Simulation summary

Q: What does LDA on r²SCAN+rVV10 geometries give for a β-Ga2O3 film (C2/m phase, (-201) orientation, free-standing, 6 cation layers) (Miller indices referred to a 12.2 × 3.0 × 5.8 Å cell, 2×1 surface cell, 1 H2O adsorbed per 45 Å² cell on each surface) (remark: not checked against measurements)?
A: The energy relative to the bulk β (C2/m) phase and free H2O at 0 K is 119.9 meV per cation.